Computed values

| crystal | space group | system | theory | result |
|---|---|---|---|---|
| Pd2NiSn | Fm-3m | in the unit cell of Pd2AgSn | v2-sregTM | density of states within about 0.2 eV of the Fermi level 0.689 states/eV per atom; mean Fermi velocity 5.174 10⁵ m/s; largest spin moment on one atom 0.004 μB |
| MoGe2C3 | P3m1 | - | r2SCAN | density of states within about 0.2 eV of the Fermi level 0.198 states/eV per atom |
| Sc3FeRh2 | P4/mmm | - | vdW-DF2 | density of states within about 0.2 eV of the Fermi level 0.591 states/eV per atom; largest spin moment on one atom 0.000 μB |
| WRh2Al | P4/mmm | - | LDA | density of states within about 0.2 eV of the Fermi level 0.297 states/eV per atom; mean Fermi velocity 6.192 10⁵ m/s |
| HfZr4Ga | P4/mmm | - | HSE06 | density of states within about 0.2 eV of the Fermi level 0.870 states/eV per atom |
| Pt2Al | Fm-3m | in the unit cell of Au2Al | PBEsol | density of states within about 0.2 eV of the Fermi level 0.336 states/eV per atom; mean Fermi velocity 9.163 10⁵ m/s |
| RhPt3 | P4/mmm | - | HSEsol | density of states within about 0.2 eV of the Fermi level 1.162 states/eV per atom; mean Fermi velocity 4.375 10⁵ m/s |
| Ta2PdSb3 | P-4m2 | - | r2SCAN | density of states within about 0.2 eV of the Fermi level 0.635 states/eV per atom |